First-principles data

Q: What does ωB97M-V/SMD//B3LYP-D4 give for the second TS in the aqueous Si-N bond-breaking reaction between HF and the SiF<sub>3</sub>-NHCH<sub>3</sub> cluster model of SiCN (3 further explicit waters, etchant at 1 mol/L, associative path; at this point: 2 H transfers)?
A: The Wiberg bond order (WBO) of the silicon–nitrogen bond to the leaving group is 0.72, the charge of the central Si in Knizia's intrinsic atomic orbital scheme is 2.01 e and the intrinsic atomic orbital (IAO) charge of the departing nitrogen is -0.85 e.

Q: What does ωB97M-V/SMD//B3LYP-D4 give for the second TS of H<sub>3</sub>PO<sub>4</sub>-promoted hydrolytic Si–N bond scission in aqueous Si(OH)<sub>3</sub>-NHSiF<sub>3</sub> (a molecular model of silicon nitride) (3 further explicit waters, etchant at 1 mol/L, associative path; at this point: H transfer)?
A: The Wiberg bond order (WBO) of the silicon–nitrogen bond to the leaving group is 0.36, the charge of the central Si in Knizia's intrinsic atomic orbital scheme is 1.86 e and the intrinsic atomic orbital (IAO) charge of the departing nitrogen is -1.00 e.

Task: estimate the ωB97M-V/SMD//B3LYP-D4 result for TS1 for Si–N bond cleavage in Si(CH<sub>3</sub>)<sub>2</sub>(NH<sub>2</sub>)-NHSiH<sub>3</sub> (SiCN cluster model) by aqueous H<sub>2</sub>F<sub>3</sub>⁻ (3 further explicit waters, etchant at 1 mol/L, associative path; at this point: Si-F forms and H transfer).
Answer: Wiberg bond order (WBO) of the silicon–nitrogen bond to the leaving group 0.83, charge of the central Si in Knizia's intrinsic atomic orbital scheme 1.59 e, intrinsic atomic orbital (IAO) charge of the departing nitrogen -1.17 e and WBI(Si–F, forming) 0.10

Q: What does ωB97M-V/SMD//B3LYP-D4 give for the fourth transition state in the aqueous cleavage of the Si-N bond of SiF3-NHSiF3 (a cluster model of silicon nitride) by acid hydrolysis with H3O⁺ (3 further explicit waters, etchant at 1 mol/L, associative path; at this point: Si-N breaks)?
A: The Wiberg bond order (WBO) of the silicon–nitrogen bond to the leaving group is 0.26, the charge of the central Si in Knizia's intrinsic atomic orbital scheme is 2.06 e and the intrinsic atomic orbital (IAO) charge of the departing nitrogen is -1.00 e.

Task: estimate the ωB97M-V/SMD//B3LYP-D4 result for the first transition state in the aqueous cleavage of the Si-N bond of Si(OSi(OH)3)(OH)2-NHSiH3 (a cluster model of nitride with silica on it) by OH⁻ with N(CH3)4⁺ (3 further explicit waters, etchant at 1 mol/L, its parts already together, associative path; at this point: Si-O forms and H transfer).
Answer: Wiberg bond order (WBO) of the silicon–nitrogen bond to the leaving group 0.76, charge of the central Si in Knizia's intrinsic atomic orbital scheme 1.82 e, intrinsic atomic orbital (IAO) charge of the departing nitrogen -1.18 e and WBI(Si–O, forming) 0.34

Q: What does ωB97M-V/SMD//B3LYP-D4 give for the first TS of Si-N bond scission by the H<sub>2</sub>F<sub>3</sub>⁻ ion in aqueous solution (Si(NHSiH<sub>3</sub>)<sub>2</sub>(NH<sub>2</sub>)-NH<sub>2</sub> cluster model of silicon nitride) (3 further explicit waters, etchant at 1 mol/L, associative path; at this point: Si-F forms)?
A: The Wiberg bond order (WBO) of the silicon–nitrogen bond to the leaving group is 0.55, the charge of the central Si in Knizia's intrinsic atomic orbital scheme is 1.76 e, the intrinsic atomic orbital (IAO) charge of the departing nitrogen is -0.78 e and the WBI(Si–F, forming) is 0.12.

Q: What does ωB97M-V/SMD//B3LYP-D4 give for the fourth intermediate in the aqueous cleavage of the Si-N bond of Si(NH2)F2-N(SiH3)2 (a cluster model of silicon nitride) by F⁻ with NH4⁺ (3 further explicit waters, etchant at 1 mol/L, its parts already together, associative path; at this point: adduct)?
A: The Wiberg bond order (WBO) of the silicon–nitrogen bond to the leaving group is 0.45, the charge of the central Si in Knizia's intrinsic atomic orbital scheme is 1.90 e, the intrinsic atomic orbital (IAO) charge of the departing nitrogen is -1.10 e and the Si–O Wiberg index for the newly created bond is 0.56.

Q: What does ωB97M-V/SMD//B3LYP-D4 give for INT1 of the H<sub>3</sub>O⁺-assisted cleavage of the Si-N bond by H<sub>3</sub>PO<sub>4</sub> in the Si₃N₄ cluster model Si(NH<sub>2</sub>)<sub>2</sub>F-N(SiH<sub>3</sub>)<sub>2</sub> in water (3 further explicit waters, etchant at 1 mol/L, its parts already together, associative path; at this point: adduct)?
A: The Wiberg bond order (WBO) of the silicon–nitrogen bond to the leaving group is 0.76, the charge of the central Si in Knizia's intrinsic atomic orbital scheme is 1.81 e, the intrinsic atomic orbital (IAO) charge of the departing nitrogen is -1.32 e and the Si–O Wiberg index for the newly created bond is 0.44.

Task: estimate the ωB97M-V/SMD//B3LYP-D4 result for the fourth transition state in the aqueous cleavage of the Si-N bond of Si(OH)F2-NHSiH3 (a cluster model of silicon nitride) by HF2⁻ with NH4⁺ (3 further explicit waters, etchant at 1 mol/L, its parts already together, associative path; at this point: Si-N breaks and H transfer).
Answer: Wiberg bond order (WBO) of the silicon–nitrogen bond to the leaving group 0.07, charge of the central Si in Knizia's intrinsic atomic orbital scheme 1.99 e and intrinsic atomic orbital (IAO) charge of the departing nitrogen -1.00 e

Q: What does ωB97M-V/SMD//B3LYP-D4 give for the first intermediate in the aqueous cleavage of the Si-N bond of Si(OH)F2-NHSiH3 (a cluster model of silicon nitride) by HF2⁻ with NH4⁺ (3 further explicit waters, etchant at 1 mol/L, its parts already together, associative path; at this point: adduct)?
A: The Wiberg bond order (WBO) of the silicon–nitrogen bond to the leaving group is 0.72, the charge of the central Si in Knizia's intrinsic atomic orbital scheme is 1.95 e and the intrinsic atomic orbital (IAO) charge of the departing nitrogen is -1.18 e.

Task: estimate the ωB97M-V/SMD//B3LYP-D4 result for the third transition structure of aqueous H<sub>3</sub>PO<sub>4</sub> cleaving the Si-N bond of Si(CH<sub>3</sub>)(NH<sub>2</sub>)<sub>2</sub>-NHSiH<sub>3</sub> (SiCN cluster model) with H<sub>3</sub>O⁺ present (3 further explicit waters, etchant at 1 mol/L, its parts already together, associative path; at this point: Si-N breaks).
Answer: Wiberg bond order (WBO) of the silicon–nitrogen bond to the leaving group 0.05, charge of the central Si in Knizia's intrinsic atomic orbital scheme 1.78 e and intrinsic atomic orbital (IAO) charge of the departing nitrogen -1.03 e

Task: estimate the ωB97M-V/SMD//B3LYP-D4 result for the 2nd intermediate of Si-N scission in SiCN wet etching (etchant HF, water solvent, cluster model SiF<sub>3</sub>-NHSi(CH<sub>3</sub>)<sub>3</sub>) (3 further explicit waters, etchant at 1 mol/L, associative path; at this point: adduct).
Answer: Wiberg bond order (WBO) of the silicon–nitrogen bond to the leaving group 0.58, charge of the central Si in Knizia's intrinsic atomic orbital scheme 2.04 e and intrinsic atomic orbital (IAO) charge of the departing nitrogen -0.96 e

Q: What does ωB97M-V/SMD//B3LYP-D4 give for the third intermediate in the aqueous cleavage of the Si-N bond of Si(NH2)2F-NHSiH3 (a cluster model of silicon nitride) by HF2⁻ (6 further explicit waters, etchant at 1 mol/L, associative path; at this point: adduct)?
A: The Wiberg bond order (WBO) of the silicon–nitrogen bond to the leaving group is 0.64, the intrinsic atomic orbital (IAO) charge of the departing nitrogen is -1.16 e and the Si–O Wiberg index for the newly created bond is 0.59.

Task: estimate the ωB97M-V/SMD//B3LYP-D4 result for the third transition structure of water cleaving the Si-N bond of Si(CH<sub>3</sub>)(OH)<sub>2</sub>-NHSiH<sub>3</sub> (SiCN cluster model) with help from NH<sub>3</sub> in aqueous solution (3 further explicit waters, etchant at 1 mol/L, associative path; at this point: Si-N breaks).
Answer: Wiberg bond order (WBO) of the silicon–nitrogen bond to the leaving group 0.23, charge of the central Si in Knizia's intrinsic atomic orbital scheme 1.77 e and intrinsic atomic orbital (IAO) charge of the departing nitrogen -0.96 e

Q: What does ωB97M-V/SMD//B3LYP-D4 give for the first TS of Si-N bond scission by the OH⁻ ion in aqueous solution (SiF<sub>3</sub>-NHSiH<sub>3</sub> cluster model of silicon nitride) (4 further explicit waters, etchant at 1 mol/L, associative path; at this point: Si-O forms and H transfer) (remark: the vibrations don't confirm a saddle)?
A: The Wiberg bond order (WBO) of the silicon–nitrogen bond to the leaving group is 0.88, the charge of the central Si in Knizia's intrinsic atomic orbital scheme is 2.05 e, the intrinsic atomic orbital (IAO) charge of the departing nitrogen is -1.24 e and the WBI(Si–O, forming) is 0.05.

Task: estimate the ωB97M-V/SMD//B3LYP-D4 result for the third intermediate in breaking the Si-N bond of the silicon nitride model cluster SiF<sub>3</sub>-NHSiF<sub>3</sub> with HF in water (3 further explicit waters, etchant at 1 mol/L, associative path; at this point: adduct).
Answer: Wiberg bond order (WBO) of the silicon–nitrogen bond to the leaving group 0.37, charge of the central Si in Knizia's intrinsic atomic orbital scheme 2.00 e, intrinsic atomic orbital (IAO) charge of the departing nitrogen -0.99 e and Si–O Wiberg index for the newly created bond 0.43

Q: What does ωB97M-V/SMD//B3LYP-D4 give for the intermediate in aqueous HF cleavage of the Si-N bond of Si(OH)<sub>3</sub>-NH<sub>2</sub>, a Si3N4 cluster model (6 further explicit waters, etchant at 1 mol/L, associative path; at this point: adduct)?
A: The Wiberg bond order (WBO) of the silicon–nitrogen bond to the leaving group is 0.42, the charge of the central Si in Knizia's intrinsic atomic orbital scheme is 1.90 e, the intrinsic atomic orbital (IAO) charge of the departing nitrogen is -0.76 e and the Si–F Wiberg index for the newly created bond is 0.51.

Task: estimate the ωB97M-V/SMD//B3LYP-D4 result for the sixth transition state in the aqueous cleavage of the Si-N bond of Si(NH2)2(OH)-N(SiH3)2 (a cluster model of silicon nitride) by HF2⁻ with NH4⁺ (3 further explicit waters, etchant at 1 mol/L, its parts already together, associative path; at this point: Si-N breaks).
Answer: Wiberg bond order (WBO) of the silicon–nitrogen bond to the leaving group 0.10, charge of the central Si in Knizia's intrinsic atomic orbital scheme 1.88 e and intrinsic atomic orbital (IAO) charge of the departing nitrogen -1.17 e

Q: What does ωB97M-V/SMD//B3LYP-D4 give for the third transition structure of water cleaving the Si-N bond of SiF<sub>3</sub>-NHSi(CH<sub>3</sub>)<sub>3</sub> (SiCN cluster model) with help from H<sub>3</sub>PO<sub>4</sub> in aqueous solution (3 further explicit waters, etchant at 1 mol/L, associative path; at this point: Si-O forms)?
A: The Wiberg bond order (WBO) of the silicon–nitrogen bond to the leaving group is 0.50, the charge of the central Si in Knizia's intrinsic atomic orbital scheme is 2.00 e, the intrinsic atomic orbital (IAO) charge of the departing nitrogen is -0.93 e and the WBI(Si–O, forming) is 0.05.

Q: What does ωB97M-V/SMD//B3LYP-D4 give for the second intermediate in the aqueous cleavage of the Si-N bond of SiF3-N(SiH3)2 (a cluster model of silicon nitride) by acetic acid (3 further explicit waters, etchant at 1 mol/L, associative path; at this point: adduct)?
A: The Wiberg bond order (WBO) of the silicon–nitrogen bond to the leaving group is 0.73, the charge of the central Si in Knizia's intrinsic atomic orbital scheme is 1.96 e, the intrinsic atomic orbital (IAO) charge of the departing nitrogen is -1.33 e and the Si–O Wiberg index for the newly created bond is 0.66.

Task: estimate the ωB97M-V/SMD//B3LYP-D4 result for the first TS of Si-N bond scission by the H<sub>2</sub>F<sub>3</sub>⁻ ion in aqueous solution (SiH(OH)<sub>2</sub>-NHSiH<sub>3</sub> cluster model of silicon nitride) (3 further explicit waters, etchant at 1 mol/L, associative path; at this point: Si-F forms and H transfer).
Answer: Wiberg bond order (WBO) of the silicon–nitrogen bond to the leaving group 0.50, charge of the central Si in Knizia's intrinsic atomic orbital scheme 1.61 e, intrinsic atomic orbital (IAO) charge of the departing nitrogen -0.96 e and WBI(Si–F, forming) 0.15

Q: What does ωB97M-V/SMD//B3LYP-D4 give for the intermediate in the aqueous cleavage of the Si-N bond of Si(NHSiH3)2(OH)-NHSiH3 (a cluster model of silicon nitride) by acetic acid (3 further explicit waters, etchant at 1 mol/L, associative path; at this point: adduct)?
A: The Wiberg bond order (WBO) of the silicon–nitrogen bond to the leaving group is 0.44, the charge of the central Si in Knizia's intrinsic atomic orbital scheme is 1.73 e and the intrinsic atomic orbital (IAO) charge of the departing nitrogen is -0.94 e.

Task: estimate the ωB97M-V/SMD//B3LYP-D4 result for the second transition state in the aqueous cleavage of the Si-N bond of SiF3-NHSiF3 (a cluster model of silicon nitride) by H3PO4 (3 further explicit waters, etchant at 1 mol/L, associative path; at this point: Si-O forms).
Answer: Wiberg bond order (WBO) of the silicon–nitrogen bond to the leaving group 0.71, charge of the central Si in Knizia's intrinsic atomic orbital scheme 1.98 e, intrinsic atomic orbital (IAO) charge of the departing nitrogen -1.22 e and WBI(Si–O, forming) 0.07

Q: What does ωB97M-V/SMD//B3LYP-D4 give for the intermediate in the aqueous cleavage of the Si-N bond of Si(CH3)(OH)2-NHSiH3 (a cluster model of SiCN) by two HF (3 further explicit waters, etchant at 1 mol/L, its parts already together, associative path; at this point: adduct)?
A: The Wiberg bond order (WBO) of the silicon–nitrogen bond to the leaving group is 0.36, the charge of the central Si in Knizia's intrinsic atomic orbital scheme is 1.80 e, the intrinsic atomic orbital (IAO) charge of the departing nitrogen is -0.94 e and the Si–F Wiberg index for the newly created bond is 0.51.

Q: What does ωB97M-V/SMD//B3LYP-D4 give for the second transition state in the aqueous cleavage of the Si-N bond of SiH(OH)2-NHSiH3 (a cluster model of silicon nitride) by two HF (3 further explicit waters, etchant at 1 mol/L, its parts already together, associative path; at this point: Si-N breaks)?
A: The Wiberg bond order (WBO) of the silicon–nitrogen bond to the leaving group is 0.06, the charge of the central Si in Knizia's intrinsic atomic orbital scheme is 1.73 e and the intrinsic atomic orbital (IAO) charge of the departing nitrogen is -1.02 e.

Task: estimate the ωB97M-V/SMD//B3LYP-D4 result for the third transition state in the aqueous cleavage of the Si-N bond of Si(NH2)2(OH)-NHSiH3 (a cluster model of silicon nitride) by HF2⁻ (4 further explicit waters, etchant at 1 mol/L, associative path; at this point: H transfer).
Answer: Wiberg bond order (WBO) of the silicon–nitrogen bond to the leaving group 0.43, charge of the central Si in Knizia's intrinsic atomic orbital scheme 1.82 e and intrinsic atomic orbital (IAO) charge of the departing nitrogen -0.97 e

Q: What does ωB97M-V/SMD//B3LYP-D4 give for the third transition state in the aqueous cleavage of the Si-N bond of Si(OSiH3)2(NH2)-NHSiH3 (a cluster model of silicon oxynitride) by HF with H3PO4 (3 further explicit waters, etchant at 1 mol/L, its parts already together, associative path; at this point: Si-F forms and H transfer)?
A: The Wiberg bond order (WBO) of the silicon–nitrogen bond to the leaving group is 0.47, the charge of the central Si in Knizia's intrinsic atomic orbital scheme is 1.83 e, the intrinsic atomic orbital (IAO) charge of the departing nitrogen is -0.92 e and the WBI(Si–F, forming) is 0.06.

Q: What does ωB97M-V/SMD//B3LYP-D4 give for the third intermediate in the aqueous cleavage of the Si-N bond of Si(NH2)2(OH)-N(SiH3)2 (a cluster model of silicon nitride) by HF2⁻ with NH4⁺ (3 further explicit waters, etchant at 1 mol/L, its parts already together, associative path; at this point: adduct)?
A: The Wiberg bond order (WBO) of the silicon–nitrogen bond to the leaving group is 0.61, the charge of the central Si in Knizia's intrinsic atomic orbital scheme is 1.83 e and the intrinsic atomic orbital (IAO) charge of the departing nitrogen is -1.33 e.

Q: What does ωB97M-V/SMD//B3LYP-D4 give for the second intermediate of Si–N bond hydrolysis assisted by H<sub>3</sub>PO<sub>4</sub> in SiF<sub>3</sub>–NHCH<sub>3</sub> (SiCN cluster model) in aqueous solution (3 further explicit waters, etchant at 1 mol/L, associative path; at this point: adduct)?
A: The Wiberg bond order (WBO) of the silicon–nitrogen bond to the leaving group is 0.47, the charge of the central Si in Knizia's intrinsic atomic orbital scheme is 2.02 e, the intrinsic atomic orbital (IAO) charge of the departing nitrogen is -0.64 e and the Si–O Wiberg index for the newly created bond is 0.64.

Q: What does ωB97M-V/SMD//B3LYP-D4 give for TS2 for aqueous Si–N hydrolysis of Si(CH<sub>3</sub>)<sub>2</sub>(NH<sub>2</sub>)-NHSiH<sub>3</sub> (SiCN cluster model) by H2O (3 further explicit waters, in pure water, associative path; at this point: Si-N breaks and 2 H transfers)?
A: The Wiberg bond order (WBO) of the silicon–nitrogen bond to the leaving group is 0.48, the charge of the central Si in Knizia's intrinsic atomic orbital scheme is 1.59 e and the intrinsic atomic orbital (IAO) charge of the departing nitrogen is -1.05 e.

Task: estimate the ωB97M-V/SMD//B3LYP-D4 result for the second transition state in the aqueous cleavage of the Si-N bond of Si(OH)3-NHSiH3 (a cluster model of silicon nitride) by HF (6 further explicit waters, etchant at 1 mol/L, associative path; at this point: Si-N breaks).
Answer: Wiberg bond order (WBO) of the silicon–nitrogen bond to the leaving group 0.08, charge of the central Si in Knizia's intrinsic atomic orbital scheme 1.97 e and intrinsic atomic orbital (IAO) charge of the departing nitrogen -1.01 e

Task: estimate the ωB97M-V/SMD//B3LYP-D4 result for the fourth transition state in the aqueous cleavage of the Si-N bond of Si(OH)3-NHSi(NH2)3 (a cluster model of silicon nitride) by water (helped by H3PO4) (3 further explicit waters, etchant at 1 mol/L, associative path; at this point: Si-N breaks and H transfer).
Answer: Wiberg bond order (WBO) of the silicon–nitrogen bond to the leaving group 0.23, charge of the central Si in Knizia's intrinsic atomic orbital scheme 1.87 e and intrinsic atomic orbital (IAO) charge of the departing nitrogen -0.98 e